Calculations on alpha-magnesium pyrovanadate (uniaxial strain ε = -3% along [010]) with r2SCAN (remark: without LO-TO splitting) yield a highest optical phonon frequency at Γ of 1011 cm^-1.
With PET-OMat-S (machine-learned potential), we obtain for Ga4Al2P3As3 (Pm) a formation energy of -0.43 eV/atom.
Calculations on Sc6Ru4FeCo (P4/mmm) (+3% uniaxial strain along [100], other dimensions held) with r2SCAN (remark: doubtful) yield an energy relative to the unstrained structure of 7.852 meV atom⁻¹ and a uniaxial stress σ (positive in tension) of 5.402 GPa.
With PBEsol, we obtain for orthorhombic copper germanium selenide a DOS near EF (about ±0.2 eV) of 0.153 states/eV per atom.
With SCAN+rVV10, we obtain for RuRhCo2Al4 (I4/mmm) (+1.5% biaxial strain in the (001) plane) (remark: doubtful: the average over energy may be far from the value at the Fermi level itself, and can even change the other way) a DOS near EF (about ±0.2 eV) of 0.245 states/eV per atom.
With LDA, we obtain for a sheet of CoCrS2Br2 (-1% uniaxial strain along a shortest lattice vector) an electron affinity (EA) of 5.70 eV.
Calculations on NbPd7 (Fm-3m) (at p = 3 GPa) with optB86b-vdW yield a calculated band gap of 0.00 eV.
Calculations on HfSnTe4 (P-3m1) (at 2 GPa) with BEEF-vdW yield a V/N of 31.0 Å³ per atom.
Calculations on Nb2Ir3Zn (P4/mmm) with vdW-DF-cx (remark: doubtful: it includes the strain energy of another functional's geometry) yield a formation energy of -0.48 eV/atom.
With MACE-MPA-0 (machine-learned potential), we obtain for Ag3AuZn2O8 (P-1) a K0 of 91 GPa.
With HSE06, we obtain for Rb3NbO4 (I-42m) (+1.5% biaxial strain in the (100) plane) a c of 11.29 Å, a theoretical density of 3.445 g/cc, a mean nearest-neighbour distance of 2.215 Å, a shortest Rb–neighbor distance in the first coordination shell of 2.787 Å, a distance from Rb to its farthest first-shell neighbor of 2.896 Å and an εzz (z normal to the (100) plane) of -1.771 %.
Calculations on Li3AgSc8Ni4 (I4/mmm) with r2SCAN yield a calculated band gap of 0.00 eV.
With r2SCAN+rVV10, we obtain for HfTiVSe6 (P3m1) a DOS near EF (about ±0.2 eV) of 0.309 states/eV per atom, a spin polarisation near the Fermi level of 57.97 % and a highest spin moment of any atom of 1.440 μB.
With PBEsol, we obtain for Co2AgCu (P4mm) (remark: doubtful) a magnetocrystalline anisotropy energy (positive for an easy axis) of -0.106 meV atom⁻¹ and a MCA energy density (+ easy axis, − easy plane) of -1.386 MJ/m³.
With LDA, we obtain for PdCu8 (I4/mmm) (remark: doubtful: the k-mesh, or the interpolation on it, may be too coarse) a DOS near EF (about ±0.2 eV) of 0.289 states/eV per atom.
With r2SCAN, we obtain for PbSi5Ge6 (P3m1) (at p = 0.5 GPa) a V/N of 22.6 Å³ per atom.